Simulation summary

LuNi4Ge (space group F-43m) by PET-OMat-S (machine-learned potential) → lowest optical phonon at the zone centre (negative if imaginary) -32.77 cm⁻¹